Calculated properties

| Compound | Case | Method | Remark | Transition-state Si–Cl bond length for the bond being broken [angstrom] | Magnitude of the TS imaginary frequency with the slab atoms held fixed [cm-1] | net atomic Bader charges summed over the adsorbate in the transition state [e] | E_ZPE(TS) − E_ZPE(IS) [eV] |
|---|---|---|---|---|---|---|---|
| SiCl4* → SiCl3* + Cl* on Si-terminated RhSi(011) (MnP type, b < a < c) with 20.2 Rh nm⁻² preadsorbed | 1.58 nm² of surface per periodic cell | rev-vdW-DF2 | the saddle is mainly another motion than the bond's breaking | 2.10 | 94 | -0.12 | -0.02 |
| SiH3Cl* → SiH3* + Cl* on Si-terminated C54-TiSi2(111) with preadsorbed CH3 at 10.3 nm⁻² | 1.36 nm² of surface per periodic cell | rev-vdW-DF2 | the layer has a lower arrangement that the search missed; the surface itself rearranges; counts from the reactant's rearranged layer; the top may be too high, as its layer is in a higher form than the reactant's; may include a further rebuilding of the surface; the barrier may be too low, as DFT didn't follow the whole path | 2.89 | 83 | -0.74 | -0.02 |
| dissociation of adsorbed SiClN(CH3)2 to adsorbed SiN(CH3)2 and Cl on Sc/Si-terminated ScSi(010) (unit cell with c < a < b) | - | rev-vdW-DF2 | the saddle is mainly another motion than the bond's breaking | 2.27 | 42 | -1.11 | 0.00 |
| reaction SiHCl3* → SiHCl2* + Cl* on Si-terminated PtSi(011) (axes b < a < c) precovered with 3.8 CH2CHCH2 per nm² | 1.58 nm² of surface per periodic cell | rev-vdW-DF2 | the barrier may be too high, as the path starts above the reactants' lowest state; the layer rearranges into a higher form than its reference, and a lower one may exist; DFT didn't follow the whole path | 2.15 | 95 | -0.35 | -0.03 |